Simulation summary

tetragonal TaCuAg₂Te₄(110) (P4̄2m), terminated by a half layer of Ag₂Te₂, with CuTaTe₂ beneath, from the bulk band edges / r2SCAN+rVV10 / ionization potential 4.41 eV